Computed values

Ba2SrP2O8 (R-3m), neutral Ba vacancy, 26-atom cell
functional: GGA-PBEsol
mean outward shift of the defect site's first shell of neighbours: 0.032 Å
largest shift of a host atom: 0.199 Å

Cd2SbPS6 (Cm), sheet, 1 layer
functional: HSEsol
calculated smallest direct gap: 2.553 eV

TaSnSe4 (#164), Nb_Ta defect, with 25% niobium
functional: r²SCAN
remark: doubtful
density of states within about 0.4 eV of the Fermi level: 0.502 states/eV per atom

B1 GaN, (001)-oriented surface, 8.4 Å thick film
functional: GGA-PBEsol
ionization energy: 4.73 eV
lab value: GaN (P63mc): ionisation energy 7.5 eV (p-type; sum of electron affinity and band gap)

zircon-type HfSiO4, (110)-oriented surface, 7.0 Å thick film
functional: GGA-PBEsol
mean distance to the nearest neighbour: 1.730 Å
distance between the film's outermost nuclei: 6.559 Å
shortest distance between two atoms: 1.638 Å

Sc2GaN3 (#139)
functional: PET-OMAD-S (machine-learned potential)
volume: 10.7 Å³/atom

Li2HgI4 (#111), V_Hg^{×} defect, pure-element reservoirs, 28-atom supercell
functional: GGA-PBE
defect formation energy: 2.31 eV

PdZn (R-3m), (11-20) surface, 5.7 Å film
functional: DFT-LDA
surface energy: 1.72 J/m2

Hf2WTiC4 (#12), (010)-oriented surface, 4.8 Å thick film
functional: GGA-PBE
surface energy: 3.30 J/m2

NiAs-type SnCu (P63/mmc), (10-10) surface, 3.6 Å film
functional: GGA-PBEsol
surface energy: 0.82 J/m2

RhNi4 (#71)
functional: r2SCAN+rVV10
remark: doubtful: it includes the strain energy of another functional's geometry
energy of formation: 0.02 eV/atom

ZrTaC2 (#123), (110)-oriented surface, 6.9 Å thick film
functional: GGA-PBEsol
work function: 3.30 eV

TiO2, (100)-cut slab, about 14 Å thick, with selenium in place of the outermost oxygen
functional: GGA-PBE
mean distance to the nearest neighbour: 1.989 Å
height between the outermost atoms: 15.09 Å
distance from a replaced site to the nearest atom of the rest of the film: 2.515 Å

Li4PbSe2I2 (P4/mmm), neutral Pb-on-I antisite (4-fold site), 36-atom cell, from the pure elements
functional: PET-OMat-S (machine-learned potential)
defect formation energy: 2.48 eV

LiMnAs (P4/nmm), (100) surface, 3.8 Å film
functional: DFT-LDA
remark: not the ground state
work function: 3.60 eV

TaNbW5Mo (#160), V_W^{×} defect (next to 1 Mo, 1 Nb, 3 Ta and 9 W), pure-element reservoirs, 32-atom supercell
functional: r²SCAN
defect formation energy: 3.75 eV

BC8 Ge, (110)-oriented surface, 4.9 Å thick hydrogen-passivated film
functional: r²SCAN
calculated smallest direct gap: 1.781 eV

Li2GaAlO4 (C2/m), Cd substituting for Ga, 1 in 4
functional: GGA-PBEsol
lattice constant a: 9.738 Å
lattice constant b: 2.889 Å
lattice constant c: 5.045 Å
mean distance from the doped site to its 6 nearest neighbours: 2.167 Å
change in volume per atom: 3.256 %

KMgBi (#129), (100)-oriented surface, 12.2 Å thick film
functional: HSE06@PBE
ionization energy: 3.83 eV

TaNbP2 (#5)
functional: GGA-PBEsol
calculated band gap: 0.00 eV

alpha-CaAlF5 (#15), O_i^{×} defect, pure-element reservoirs, 28-atom supercell
functional: GGA-PBEsol
remark: doubtful: it includes the strain energy of another functional's geometry
defect formation energy: 2.59 eV

K2SnTe3 (Cmce), (001) surface, 4.4 Å film
functional: AM05
remark: doubtful: it includes the strain energy of another functional's geometry
surface energy: 0.18 J/m2

3R-ZnIn2S4, V_Zn^{×} defect, 28 atoms/cell
functional: DFT-LDA
remark: doubtful
net spin moment of the cell: 0.199 μB
largest spin moment on one atom: 0.036 μB

Ti2Mo2CN (#119), V_Mo^{×} defect, pure-element reservoirs, 30-atom supercell
functional: MACE-MPA-0 (machine-learned potential)
defect formation energy: 2.40 eV